| crystal | space group | system | theory | remark | result |
|---|---|---|---|---|---|
| In2AlAsSb2 | I-4m2 | +3% biaxial strain in the (001) plane | TPSSh | - | calculated band gap 0.37 eV |
| K2ZrWO6 | Fm-3m | - | HSE06 | - | calculated smallest direct gap 3.276 eV |
| triclinic Sr₄Zn₃HgAs₄ | P1, no. 1 | - | PBE0 | doubtful | calculated smallest direct gap 2.077 eV |
| cubic WFeCoSi | F4̄3m, no. 216 | - | LDA | - | net moment 0.55 μB/atom |
| TaW3Mo4 | Pmmm | +0.75% biaxial strain in the (100) plane | HSE06 | without LO-TO splitting | top optical phonon 266 cm-1 |
| monoclinic Pd₂SiGe₂ | Cm, no. 8 | - | PET-OMat-S (machine-learned potential) | - | shear modulus (Hill average) 21.13 GPa; Young's modulus (Hill average) 59.06 GPa; Poisson's ratio (Hill average) 0.398; longitudinal speed of sound in a polycrystal 4.194 km/s; transverse speed of sound in a polycrystal 1.729 km/s; elastic Debye temperature 221.7 K |
| monoclinic Cd₂Mg₂SeS₃ | C2, no. 5 | - | PBEsol | - | mean electron mass 0.19 m_e |
| monoclinic Ca₂Zn₂SeTe₃ | Cm, no. 8 | - | PBEsol | - | mean electron mass 0.23 m_e |
| tetragonal KMg₄SbBi₂ | P4/mmm, no. 123 | under uniaxial strain of +0.8% in the [001] direction | WC | - | energy relative to the unstrained cell 0.226 meV/atom; uniaxial stress, positive in tension 0.284 GPa |
| rhombohedral InGaCdO₄ | R3m, no. 160 | in the InGaZnO₄ lattice | PBEsol+D3 | - | calculated smallest direct gap 1.027 eV |
| orthorhombic Pt₂In₂B | Immm, no. 71 | - | PET-MAD-S 1.6 (machine-learned potential) | - | shear modulus (Hill average) 46.13 GPa; Young's modulus (Hill average) 125.3 GPa; Poisson's ratio (Hill average) 0.359; longitudinal speed of sound in a polycrystal 4.064 km/s; transverse speed of sound in a polycrystal 1.908 km/s; elastic Debye temperature 251.0 K |
| LaAgZn2Al | Imm2 | - | MACE-MPA-0 (machine-learned potential) | - | shear modulus (Hill average) 24.72 GPa; Young's modulus (Hill average) 66.05 GPa; Poisson's ratio (Hill average) 0.336; longitudinal speed of sound in a polycrystal 3.962 km/s; transverse speed of sound in a polycrystal 1.969 km/s; elastic Debye temperature 238.2 K |